Computed values

ordered Ta0.5Nb0.5P in Imm2, +2.4% biaxial strain in the (010) plane
functional: LDA
calculated band gap: 0.00 eV

Pb2MgTeO6 in Fm-3m
functional: B3LYP
remark: doubtful: the step to a band edge, which was taken from another method's bands, may not hold here
calculated band gap: 4.45 eV

Cd2SSe in R-3m, +1.6% biaxial strain in the (0001) plane, other dimensions held
functional: PBE
calculated band gap: 0.00 eV

Ti3Nb2N5 in R-3m
functional: r2SCAN+rVV10
calculated band gap: 0.00 eV

Al3Sc2YN6 in C2/m
functional: HSE06
calculated band gap: 1.83 eV

wurtzite BAs in P63mc, -1.2% biaxial strain in the (0001) plane
functional: HSE06@PBE
calculated band gap: 1.82 eV
observed: unstrained BAs (F-43m): band gap = 1.8 eV (approximate value)

AlSc2YN4 in I4/mmm
functional: HSE06
calculated band gap: 1.37 eV

SnO2 in P42/nmc
functional: HSE06@PBE
calculated band gap: 2.43 eV
observed: SnO2 (P42/mnm): band gap = 3.6 eV (n-type)

InTlMg2I8 in Cmmm
functional: HSE06@PBE
calculated band gap: 0.60 eV

wurtzite SiGe in P63mc
functional: PBEsol
calculated band gap: 0.35 eV
observed: Si0.5Ge0.5 (alloy, amorphous): optical gap = 1.43 eV (film, hydrogenated a-Si,Ge:H, about 50 at.% Ge, magnetron sputtered, Tauc plot)

zinc-blende InP in F-43m, +2.4% biaxial strain in the (001) plane
functional: r2SCAN0
calculated band gap: 2.08 eV
observed: unstrained InP (sphalerite, F-43m): band gap = 1.35 eV (at Γ)

PbBeAs2 in R3m
functional: PBEsol
calculated band gap: 0.00 eV

SnSiO4 in P2
functional: HSE06@PBE
calculated band gap: 4.52 eV

Al4Se3S in P3m1
functional: rev-vdW-DF2
calculated band gap: 1.20 eV

AgYO2 in P63/mmc
functional: HSE06@PBE
calculated band gap: 3.77 eV

cubic perovskite ZnRbF3, +1.5% shear strain between [110] and [001]
functional: GW (G0W0@PBE)
calculated band gap: 7.07 eV